1. In6AlP7 (space group I-4m2): DFT (PBEsol) volume 24.6 Å³ per atom
2. InGaB2N4 (space group I-42m), pressurized to 4.5 GPa: PET-OMAD-S (machine-learned potential) volume 9.0 Å³ per atom
3. CuGeAs2 (space group I-42d): HSE06 hybrid DFT volume 21.5 Å³ per atom
4. ZrNb4 (space group C2/m): PET-OMat-S (machine-learned potential) lowest optical phonon at the zone centre (negative if imaginary) 74.68 cm⁻¹
5. CsRb3Na4Se2Te2 (space group I4mm): r2SCAN meta-GGA formation energy -1.25 eV per atom
6. LuZn2SbSO5 (space group P1): r2SCAN meta-GGA hole mass (harmonic mean over directions) 1.161 m_e
7. Sc3AlN4 (space group I4/mmm), +0.5% (001) biaxial strain: HSE06 hybrid DFT calculated smallest direct gap 1.406 eV, energy relative to the unstrained cell 0.652 meV/atom, mean in-plane stress, positive in tension 2.116 GPa
8. Cu6SnTeSe4S4 (space group Imm2): DFT-LDA density of states within about 0.4 eV of the Fermi level 0.327 states/eV per atom
9. Mn5Ni (space group P-62m): LAK density of states within about 0.2 eV of the Fermi level 1.226 states/eV per atom
10. B2 YAl: GW (G0W0@PBEsol) calculated band gap 0.00 eV
11. B5P2AsSb2 (space group C2): DFT (PBEsol) mean electronic relative permittivity 10.89, long-wavelength refractive index (mean over directions) 3.300
12. GaB2P3 (space group P3m1), pressurized to 16 GPa: DFT (PBEsol) volume 12.6 Å³ per atom
13. TiAlC2 (space group P4/mmm): r2SCAN meta-GGA volume 10.0 Å³ per atom
14. MgSbSeSI (space group C2/m): DFT (PBEsol) bulk modulus 39 GPa
15. Al4Si (space group I4/m): DFT-LDA calculated band gap 0.00 eV
16. Cd4ZnS4Te (space group I-4m2): DFT (PBEsol) (remark: without LO-TO splitting) highest zone-center phonon frequency 285 cm⁻¹